1. dissociation of adsorbed SiHCl$_3$ into adsorbed SiCl$_3$ and adsorbed H on the Si-terminated (111) surface of CoSi$_2$ precovered with 3.4 ethylcyclopentadienyl (EtCp) per nm², surface cell area 1.49 nm²: harmonic transition-state theory on RPBE//rev-vdW-DF2 (remark: the layer has a lower arrangement that the search missed; the barrier may be too high, as the path starts above the reactants' lowest state; the layer rearranges into a higher form than its reference, and a lower one may exist; the barrier may be too low, as DFT didn't follow the whole path; may be too fast, as any rise to the separated fragments isn't counted) base-10 logarithm of the reaction probability per incident gas molecule at 300 °C, if not blocked by the layer -32.1
2. zinc at the [1-10] tilt Σ11 (113) symmetric coincidence-site-lattice grain boundary in FCC Al, one segregated atom for every 0.93 nm² of boundary: r2SCAN (remark: this method missed its lab check) solute binding energy at the most stable site relative to a substitutional site in bulk Al, negative if bound -0.07 eV